| Formula | Symmetry | System | Functional | Remark | Activation energy for fluorine migration by the vacancy mechanism along the most favourable path, calculated with HSE06 [eV] |
|---|---|---|---|---|---|
| PbCdF6 | R-3 | ion: F, by: vacancy, directions: 1 | a search for hops corrected in HSE06 (with a learned potential, which alone relaxed some or all structures) | here with no correction for the supercell's size | 0.45 |